DFT results

Compound  Case  Theory  Remark  log10 of the fractional coverage of physisorbed or chemisorbed intact molecules in equilibrium with the gas at 250 °C, not counting reactions
Ru(0001) + (2×2)-O_hcp at θ = 1/4  tricarbonyl(trimethylenemethane)ruthenium adsorbed, 1.01 nm² cell, gas at 10 Pa  transition-state theory on r2SCAN+rVV10  not checked against measurements  0.0